{"compound": "Ca2MoCuN2", "space_group": "Pmmm", "method": "PBEsol", "remark": "doubtful: it relaxed to a cell whose proportions differ from the given one's by over 8%", "volume per atom [Å³/atom]": 16}